Calculated properties

compound & functional & remark & thermodynamic threshold energy at 0 K [eV] \\
\hline
dissociative (e,2e) reaction of gas-phase CrOF$_4$ leading to neutral CrOF$_3$ and the F⁺ ion & CCSD(T)//ωB97X-D3(BJ) & not checked against measurements; some of this molecule's thresholds have a large triples correction & 19.18 \\
gas-phase dissociative electron attachment e⁻ + Sc(NH2)(OiPr)2 → Sc(OiPr)2⁻ + NH2 & PBE0-D3(BJ)//ωB97X-D3(BJ) & not checked against measurements & 3.51 \\
gas-phase DEA reaction MoFCl$_5$ + e⁻ → MoFCl$_4$ + Cl⁻ & CCSD(T)//ωB97X-D3(BJ) & not checked against measurements; some of this molecule's thresholds have a large triples correction & -2.19 \\
gas-phase dissociative electron capture by Mo(allyl)(CO)2 to the Mo(CO)2⁻ anion + allyl radical & CCSD(T)//ωB97X-D3(BJ) & not checked against measurements; some of this molecule's thresholds have a large triples correction; a ground state's spin is unsure & 1.62 \\